DFT results

Task: estimate the r2SCAN meta-GGA result for an O atom (bonded to 2 In and 1 Ga; 2.83 Å from the defect) at an O vacancy holding one H (charge -1; as H on metal; the missing O was bonded to 3 In and 1 Zn; nearest metals Zn at 1.6 Å, In at 1.9 Å, In at 2.4 Å, In at 2.4 Å and Ga at 3.5 Å) in InGaZnO4 in the amorphous phase (remark: such values missed their lab check; a learned potential made the glass; metals trap two of the electrons, and in HSE06 such forms are almost never as stable as charge +1).
Answer: nuclear quadrupole coupling constant C_Q of ¹⁷O 5.51 MHz and EFG tensor asymmetry 0.25